DFT results

Crystal & Case & Method & Remark & Shortest H_mol···H_surf contact [Å] & Bader net charge of the adsorbate [e] \\
\hline
clean Mo(110) surface & H2 adsorbed on a full inhibitor layer of C6H6 (bound by C6H6 → C6H5* + ½ H2; 2.6 per nm²), surface cell area 1.54 nm² & r2SCAN+rVV10 & - & 2.37 & -0.01 \\
clean Pt(111) surface & H2O adsorbed on a full inhibitor layer of 3-hexyne (bound by hexyne → C6H9* + ½ H2; 3.0 per nm²), surface cell area 1.67 nm² & r2SCAN+rVV10 & - & 1.94 & -0.01 \\
amorphous WO3 with 4.1 OH per nm² (a model of tungsten's native oxide), carrying the product of O-H* + Ru(tmm)(CO)3 → O-Ru(CO)3(tmm·H)* & H2 adsorbed, 1.46 nm² cell & r2SCAN+rVV10 & one patch of a glass that a learned potential made & 2.29 & 0.01 \\